ZnPS3 (C2/m), free-standing 2D crystal, 1 ML
functional: BLYP+D3
electron effective mass m*: 0.28 m_0

Hg4TeSO8 (P2)
functional: rev-vdW-DF2
electron effective mass m*: 0.33 m_0

Na6B2Se5S (P1)
functional: r2SCAN meta-GGA
electron effective mass m*: 1.45 m_0

CaCdCl4 (C2/m)
functional: LDA (VWN)
electron effective mass m*: 0.45 m_0

BiSbSeTe2 (P21/m), free-standing 2D crystal, 2 monolayers
functional: PBE+D3(BJ)
electron effective mass m*: 0.09 m_0

Bi2TaNbO8 (Pm)
functional: TPSS
electron effective mass m*: 1.10 m_0

Cd2SiGeAs4 (I-4)
functional: r2SCAN meta-GGA
electron effective mass m*: 0.05 m_0

Ba4HfZr3S12 (P-1)
functional: DFT (PBEsol)
electron effective mass m*: 0.28 m_0